Calculated properties

Calculations on a neutral vacancy on the Se sublattice (V_Se) (next to 3 Ti) in a sheet of Ti3SnSe8 (36 atoms per supercell) with PBEsol (remark: doubtful) yield a work function of 5.17 eV.
With HSE06, we obtain for an isolated sheet of ordered SnS0.5Te0.25Se0.25 (remark: doubtful) an ionization potential of 4.36 eV.